Computed values

Formula & Symmetry & Functional & Remark & Result \\
\hline
Cs1 K1 Li2 Se4 Zr1 & P2 & DFT (r2SCAN) & - & harmonic mean of the directional hole effective masses 1.057 mₑ; Γ-point frequency of the computational cell's topmost phonon branch 406.1 cm⁻¹; formation energy referenced to the C222 phases of Cs₂Li₂ZrSe₄ and K₂Li₂ZrSe₄ 3.908 meV atom⁻¹ \\
Al2 Be2 N1 P5 Si2 & P1 & hybrid DFT (HSE06) & - & harmonic mean of the directional hole effective masses 0.524 mₑ \\
ordered Sn₁.₅Ge₁.₅N₄ & R3̄m & DFT (PBEsol) & doubtful & harmonic mean of the directional hole effective masses 1.115 mₑ \\
BaSrLa2Se6 & Cm & DFT (r2SCAN) & doubtful & harmonic mean of the directional hole effective masses 1.189 mₑ \\
Ge1 Mg1 N2 & I4̄2d & DFT (PBEsol) & - & harmonic mean of the directional hole effective masses 0.535 mₑ; G_Hill 79.40 GPa; Young's modulus (Voigt–Reuss–Hill average) 203.9 GPa; elastic stiffness constant C11 246.6 GPa; elastic stiffness constant C12 101.8 GPa \\
B2 In1 Lu1 O6 & R3̄ & DFT (r2SCAN) & - & harmonic mean of the directional hole effective masses 1.520 mₑ \\
Ag1 Hg2 Lu1 S2 Se2 & Cm & DFT (r2SCAN) & doubtful & harmonic mean of the directional hole effective masses 0.964 mₑ \\
Cu1 Fr1 O2 & Cmcm & PBEsol+U & - & harmonic mean of the directional hole effective masses 2.534 mₑ; G_Hill 11.33 GPa; Young's modulus (Voigt–Reuss–Hill average) 30.49 GPa; Poisson's ratio ν_H in the Hill approximation 0.346; polycrystalline longitudinal sound velocity 2.850 km/s; transverse elastic wave velocity in the polycrystal 1.383 km/s \\
Ge2 Hf1 O8 Si1 & Pmmm & DFT (PBEsol) & - & harmonic mean of the directional hole effective masses 1.802 mₑ; G_Hill 122.6 GPa; Young's modulus (Voigt–Reuss–Hill average) 312.6 GPa; Poisson's ratio ν_H in the Hill approximation 0.275; polycrystalline longitudinal sound velocity 7.683 km/s \\
Ca1 O5 Zn4 & I4/mmm & DFT (r2SCAN) & - & harmonic mean of the directional hole effective masses 1.052 mₑ \\
ordered CuAl₀.₅In₀.₅W₂O₈ & C2 & LDA+U & doubtful & harmonic mean of the directional hole effective masses 3.452 mₑ \\
BaPbHf2O6 & Imm2 & DFT (r2SCAN) & - & harmonic mean of the directional hole effective masses 1.195 mₑ \\
Ag2 Cu2 S4 Ti1 & I4̄2m & r2SCAN+SOC & - & harmonic mean of the directional hole effective masses 1.062 mₑ \\
CaPbGa2O5 & Cm & DFT (r2SCAN) & - & harmonic mean of the directional hole effective masses 1.357 mₑ; G_Hill 51.94 GPa; Young's modulus (Voigt–Reuss–Hill average) 137.9 GPa; Γ-point frequency of the computational cell's topmost phonon branch 773.4 cm⁻¹; Poisson's ratio ν_H in the Hill approximation 0.327; polycrystalline longitudinal sound velocity 5.501 km/s \\
Cd1 Mg1 Te3 Zn1 & Cm & mTASK & - & harmonic mean of the directional hole effective masses 0.389 mₑ \\
ordered Sr₃As₀.₅P₁.₅ & Cm & DFT (PBEsol) & - & harmonic mean of the directional hole effective masses 0.327 mₑ; G_Hill 18.17 GPa; Young's modulus (Voigt–Reuss–Hill average) 46.98 GPa; Γ-point frequency of the computational cell's topmost phonon branch 236.3 cm⁻¹; formation energy referenced to the P3̄m1 phases of Sr₃P₂ and Sr₃As₂ 2.050 meV atom⁻¹; Poisson's ratio ν_H in the Hill approximation 0.293 \\